Formula; Symmetry; Method; Fermi-level DOS including spin-orbit effects [per eV per atom]; E_coh with spin-orbit coupling [eV per atom]
LaHf2Zn9; No. 166; DFT (r2SCAN); 0.49; 2.74
Ti3RhPt2; No. 123; DFT (r2SCAN); 0.75; 5.81